PBEsol run on calcium cobalt nickel silicide (CaCoNiSi2) in I-4m2 finished: electronic density of states near the Fermi level (within about 0.2 eV) = 0.733 states/eV per atom, Hill shear modulus = 64.23 GPa, Hill-averaged Young's modulus = 163.2 GPa, C11 = 197.1 GPa, C12 = 58.87 GPa, C13 = 91.73 GPa
PBEsol run on La4Al3Cd intermetallic in C2/m finished: electronic density of states near the Fermi level (within about 0.2 eV) = 0.624 states/eV per atom, Hill shear modulus = 31.74 GPa, Hill-averaged Young's modulus = 79.98 GPa, Hill-averaged Poisson ratio = 0.260, polycrystalline longitudinal elastic wave velocity vl = 4.044 km s⁻¹, polycrystalline shear wave velocity = 2.303 km s⁻¹
BLYP run on NpCuPO in P4/nmm, +2.4% axial strain in the [001] direction finished: electronic density of states near the Fermi level (within about 0.2 eV) = 1.214 states/eV per atom, spin polarization near the Fermi level = 95.00 %, largest atomic spin magnetic moment = 3.218 μB
PBEsol run on iron manganese silicide (Fe5MnSi2) in P-4m2 finished: electronic density of states near the Fermi level (within about 0.2 eV) = 0.957 states/eV per atom, spin polarization near the Fermi level = 47.58 %, largest atomic spin magnetic moment = 2.329 μB, spin-orbit-induced magnetic anisotropy energy (positive for an easy axis) = -0.002 meV/atom, Ku = -0.025 MJ/m³, μ_orb of the most magnetic element = 0.024 μB